Computed values

At the r²SCAN+U level, Ba4NiO6 in R-3c (temp. 600 K) shows a lattice contribution to the thermal conductivity parallel to a of 1.6 W/mK, a b-direction phonon thermal conductivity kph of 1.6 W/mK and a κL along c of 1.8 W/mK.
According to r²SCAN+rVV10, antifluorite K2Te (temp. 300 K) has a κ_lat of 2.9 W/mK, a lattice thermal conductivity κl in the absence of isotopic disorder of 2.9 W/mK, a lattice thermal conductivity at a grain size of 100 nm of 1.9 W/mK, a phononic thermal diffusivity of 3.2 mm²/s, a CV per unit volume of 0.91 MJ/(m³ K) and an anharmonic phonon line width in % of frequency (heat-capacity-weighted average) of 2.1.
At the r²SCAN level, SrAl2SiO3N2 in P212121 (temp. 300 K) shows a κ_lat of 2.8 W/mK, a lattice thermal conductivity κl in the absence of isotopic disorder of 2.8 W/mK, a lattice thermal conductivity at a grain size of 100 nm of 2.4 W/mK, a phononic thermal diffusivity of 1.3 mm²/s, a CV per unit volume of 2.16 MJ/(m³ K) and an anharmonic phonon line width in % of frequency (heat-capacity-weighted average) of 1.8.
According to r²SCAN, Ba2GeO4 in Pnma (temp. 600 K) has a κ_lat of 1.0 W/mK, a lattice thermal conductivity κl in the absence of isotopic disorder of 1.0 W/mK, a lattice thermal conductivity at a grain size of 100 nm of 0.93 W/mK, a phononic thermal diffusivity of 0.52 mm²/s, a CV per unit volume of 1.98 MJ/(m³ K) and an anharmonic phonon line width in % of frequency (heat-capacity-weighted average) of 7.9.
According to r²SCAN+U, β-CoSO4 (temp. 600 K) has a κ_lat of 1.7 W/mK, a lattice thermal conductivity κl in the absence of isotopic disorder of 1.7 W/mK, a lattice thermal conductivity at a grain size of 100 nm of 1.6 W/mK, a phononic thermal diffusivity of 0.55 mm²/s, a CV per unit volume of 3.11 MJ/(m³ K) and an anharmonic phonon line width in % of frequency (heat-capacity-weighted average) of 6.0.
According to r²SCAN, GdBi2O4Cl in P4/mmm (temp. 300 K) has a lattice contribution to the thermal conductivity parallel to a of 8.7 W/mK, a b-direction phonon thermal conductivity kph of 8.7 W/mK and a κL along c of 1.0 W/mK.
According to r²SCAN, Ba2CuO3 in Immm (temp. 300 K) has a lattice contribution to the thermal conductivity parallel to a of 5.3 W/mK, a b-direction phonon thermal conductivity kph of 6.0 W/mK and a κL along c of 5.4 W/mK.
At the r²SCAN+rVV10 level, Ba3MgUS6 in R-3c (at 600 K) shows a κ_lat of 1.1 W/mK, a lattice thermal conductivity κl in the absence of isotopic disorder of 1.1 W/mK, a lattice thermal conductivity at a grain size of 100 nm of 0.92 W/mK, a phononic thermal diffusivity of 0.72 mm²/s, a CV per unit volume of 1.56 MJ/(m³ K) and an anharmonic phonon line width in % of frequency (heat-capacity-weighted average) of 5.3.
At the r²SCAN level, CaSnO3 in R-3 (temp. 600 K) shows a lattice contribution to the thermal conductivity parallel to a of 6.6 W/mK, a b-direction phonon thermal conductivity kph of 6.6 W/mK and a κL along c of 4.6 W/mK.
At the r²SCAN+rVV10 level, SrIn2Se2S2 in Cccm (temp. 300 K) shows a lattice contribution to the thermal conductivity parallel to a of 3.4 W/mK, a b-direction phonon thermal conductivity kph of 1.8 W/mK and a κL along c of 1.8 W/mK.
According to r²SCAN, NbSbO4 in Pna21 (temp. 600 K) has a κ_lat of 1.5 W/mK, a lattice thermal conductivity κl in the absence of isotopic disorder of 1.5 W/mK, a lattice thermal conductivity at a grain size of 100 nm of 1.4 W/mK, a phononic thermal diffusivity of 0.52 mm²/s, a CV per unit volume of 2.82 MJ/(m³ K) and an anharmonic phonon line width in % of frequency (heat-capacity-weighted average) of 7.9.
According to r²SCAN, SbO(AsO4) in P212121 (at 600 K) has a κ_lat of 2.8 W/mK, a lattice thermal conductivity κl in the absence of isotopic disorder of 2.9 W/mK, a lattice thermal conductivity at a grain size of 100 nm of 2.2 W/mK, a phononic thermal diffusivity of 1.1 mm²/s, a CV per unit volume of 2.60 MJ/(m³ K) and an anharmonic phonon line width in % of frequency (heat-capacity-weighted average) of 3.0.